Computed values

ωB97M-V//r²SCAN+rVV10 run on SiMe2Cl2 adsorbed on amorphous HfO2 with 6.7 OH per nm², coverage 0.84 per nm², reacted: split into SiC2H6Cl (on O) and Cl (on Hf), 1 Si-Cl bond opened (remark: not checked against measurements; one small patch, and a learned potential made the glass; other products may be lower) finished: reactive adsorption energy relative to the gas-phase molecule (negative = exothermic) = -1.87 eV
r²SCAN+rVV10//rev-vdW-DF2 run on *RuCl₂(CO)₃ + *AlCl₃ → *RuCl(CO)₃ + *AlCl₄ on Al-terminated RuAl(100) (remark: the same calculation in rev-vdW-DF2 missed its lab check; only an estimate, as no saddle converged) finished: activation energy relative to the separately adsorbed reactants = 0.26 eV